Computed values

| compound | system | theory | remark | total electron ionization cross section at 100 eV [Å²] | total electron ionization cross section at 200 eV [Å²] | total electron ionization cross section at 500 eV [Å²] | total electron ionization cross section at 1000 eV [Å²] |
|---|---|---|---|---|---|---|---|
| gaseous IF6 | name: iodine hexafluoride | binary-encounter-Bethe (BEB) theory on Hartree-Fock orbitals with an ωB97M-V threshold | not checked against measurements; its ionization threshold is unsure | 8.38 | 8.02 | 5.46 | 3.52 |
| gaseous RuClBr | name: bromochlororuthenium | binary-encounter-Bethe (BEB) theory on Hartree-Fock orbitals with an ωB97M-V threshold | not checked against measurements; Hartree-Fock's electronic state may differ from DFT's | 11.1 | 8.68 | 5.07 | 3.07 |
| gaseous AlF3(py) | name: trifluoro(pyridine)aluminium | binary-encounter-Bethe (BEB) theory on Hartree-Fock orbitals with an ωB97M-V threshold | not checked against measurements | 15.0 | 13.0 | 8.11 | 5.05 |
| gaseous PdO2 | name: palladium dioxide | binary-encounter-Bethe (BEB) theory on Hartree-Fock orbitals with an ωB97M-V threshold | not checked against measurements; its ionization threshold is unsure; Hartree-Fock's electronic state may differ from DFT's; a ground state's spin is unsure; spin-contaminated | 6.88 | 6.10 | 3.94 | 2.48 |